Calculated properties

Formula  Space group  Case  Theory  Result
rock-salt BaS  Fm-3m  -1% uniaxial strain along [110]  PET-OMAD-S (machine-learned potential)  lowest optical phonon at the zone centre (negative if imaginary) 141.7 cm⁻¹
hexagonal Ba<sub>3</sub>BPO<sub>3</sub>  No. 194  +1% biaxial strain in the (0001) plane  DFT-PBEsol  static dielectric constant 16.8